cubic diamond (carbon) (-1.5% (111) biaxial strain) was studied in HSE, where its theoretical bandgap energy equals 5.40 eV. In the lab, unstrained C (diamond, Fd-3m) shows a band gap of 5.4 eV (300 K).
Within HSE, Pb2TiSnO6 (space group P4/mmm) (using the Ba2TiSnO6 cell parameters) is found to have a theoretical bandgap energy of 3.09 eV.
Within GGA-PBE, InAl3C3 (space group P-6m2) (uniaxial strain ∥ [1-100]: +0.75%) is found to have an atomic volume of 13.8 Å^3/atom.
Within GGA-PBEsol, ScGaN2 (space group P-4m2) (uniaxial strain ∥ [100]: +1.5%) is found to have a lattice constant c of 4.627 Å, a crystal density of 4.600 g/cm^3, a mean distance to the closest neighbouring atom of 2.007 Å, a smallest first-neighbour distance of scandium of 2.071 Å, a maximum first-shell Sc–neighbour separation r_max of 2.077 Å and an average Poisson strain of -0.461 %.
Within LDA, NbMoTiVSi4 (space group Pmm2) (+1.2% (010) biaxial strain) is found to have a density of states N(E) averaged over approximately EF ± 0.2 eV of 0.548 states/eV per atom, a strain energy Es of 2.651 meV per atom and an average in-plane stress (tensile positive) of 2.293 GPa.
CaCH2Se3Cl (space group C2/m) was studied in GGA-PBEsol, where its density of states N(E) averaged over approximately EF ± 0.4 eV equals 0.214 states/eV per atom.
Within GGA-PBEsol, MnFePd3Pt3 (space group Amm2) (using the MnFePd3Ni3 cell parameters) is found to have a mean distance to the closest neighbouring atom of 2.592 Å and a mean distance d_avg of the 12 nearest atoms from the Pt site of 2.608 Å.
Within GGA-PBEsol, CaZnHf2O6 (space group P4/mmm) is found to have an atomic volume of 13.3 Å^3/atom.